Simulation summary

Within r2SCAN+rVV10, vacancy-compensated Be-doped Pca2₁ ZrO2, Be on 3.12% of cation sites and vacancies on 1.56% of O sites (ε = +2% (biaxial), (001) film, Zr31BeO63 SQS supercell, uniform P reversal, spacer and polar layers trading places) is found to have an average anion displacement during polarization switching, measured against the cations of 0.442 Å and an anion effective charge Z_eff averaged over its displacement of -1.93 e.
Within ωB97M-V//ωB97X-D3(BJ), MoHF5 + SiH4 → MoH2F4 + SiH3F (gas-phase ligand exchange) is found to have an Eckart tunneling coefficient of the highest-lying transition state at 100 °C of 1, an Eckart tunneling coefficient of the highest-lying transition state at 200 °C of 1, an Eckart tunneling coefficient of the highest-lying transition state at 300 °C of 1 and an Eckart tunneling coefficient of the highest-lying transition state at 400 °C of 1.
Within LAK on r2SCAN geometries, an O atom (neighbours Ga at 1.80 Å (which has 4 O), Zn at 1.90 Å (4 O), Zn at 1.97 Å (5 O); 3.32 Å from the defect) at an O vacancy holding one H (charge +1; as H on metal; the missing O was bonded to 1 Ga and 3 Zn; nearest metals Zn at 1.6 Å, Ga at 2.3 Å, Zn at 2.5 Å, Ga at 3.0 Å and Zn at 3.2 Å) in amorphous InGaZnO_x (In/Ga/Zn molar ratio 1/3/6) (remark: such values missed their lab check; a learned potential made the glass) is found to have a C_Q(¹⁷O) of 5.12 MHz and a quadrupolar asymmetry of 0.14.
Within r2SCAN+rVV10//rev-vdW-DF2, H2(ads) → 2 H(ads) on Si-terminated TaSi2(10-12), Cl precoverage 5.2 nm⁻² (in-plane cell area 1.53 nm²) (remark: the same calculation in rev-vdW-DF2 missed its lab check on clean surfaces' barriers) is found to have a reaction barrier measured from the adsorbed reactant of 0.16 eV, an E_a,rev (from separately adsorbed products) of 0.68 eV and an E_TS − E(gas-phase reactant) of 0.10 eV.